DFT results

With DFT (r2SCAN), we obtain for InP (F-43m) with Ca on 3.12% of the In sites (6.1×10²⁰ cm⁻³) (periodic array of neutral dopants, at the undoped r2SCAN+rVV10 lattice, site symmetry -43m) (remark: not checked against measurements) a mean nearest-neighbour distance of calcium of 2.718 Å, a Ca off-center displacement of 0.00 Å and a mean undoped-host bond length at the substitution site of 2.549 Å.